Computed values

Q: What does DFT (r2SCAN) give for trigonal Zr2Ni4InGa in P-3m1?
A: The modulus of elasticity in shear is 62.0 GPa, the Young's modulus of elasticity is 164 GPa, the Poisson's ratio is 0.33, the calculated density is 8.24 g cm⁻³, the bulk modulus is 156 GPa and the universal anisotropy factor AU is 0.05.

Task: estimate the hybrid DFT (HSE06) result for orthorhombic (H3O)BePO4 in Pna2_1.
Answer: calculated electronic band gap 7.5 eV

Task: estimate the DFT (r2SCAN) result for cubic TiPdCuGa in F-43m.
Answer: mean Bader effective charge QB of Ti 1.44 e, mean Bader effective charge QB of Pd -1.13 e, mean Bader effective charge QB of Cu -0.39 e and mean Bader effective charge QB of Ga 0.08 e

Q: What does r²SCAN+rVV10 give for orthorhombic Cs2NaLuBi2 in Ibam?
A: The ΔHf is -0.7 eV atom⁻¹.